| Crystal | Space group | System | Theory | Result |
|---|---|---|---|---|
| MgRuAl | Pmmm | - | PBEsol+SOC | density of states within about 0.4 eV of the Fermi energy 0.515 states/eV per atom; largest on-site spin moment 0.192 Bohr magnetons; largest orbital moment magnitude on any atom 0.023 Bohr magnetons |
| TaTiB4 | Pmmm | 1 + 1 superlattice | rSCAN | density of states within about 0.4 eV of the Fermi energy 0.234 states/eV per atom |
| HfZrMoNi | P4mm | - | LDA | density of states within about 0.4 eV of the Fermi energy 0.876 states/eV per atom |
| Hf3Fe2CoPt6 | C2/m | - | HISS | density of states within about 0.4 eV of the Fermi energy 0.300 states/eV per atom; spin polarisation near the Fermi level 14.67 %; largest on-site spin moment 3.283 Bohr magnetons |
| BaCd2Sb2 | Fmmm | - | LDA | density of states within about 0.4 eV of the Fermi energy 0.153 states/eV per atom |
| Mg3Y6Al2In | Immm | [010]–[001] shear strain: +1.5% | WC | density of states within about 0.4 eV of the Fermi energy 0.649 states/eV per atom |
| Pd3CuAu2In6 | R-3 | - | OFR2 | density of states within about 0.4 eV of the Fermi energy 0.409 states/eV per atom |
| In4AlGaN4Sb2 | P1 | - | rev-vdW-DF2 | density of states within about 0.4 eV of the Fermi energy 0.222 states/eV per atom |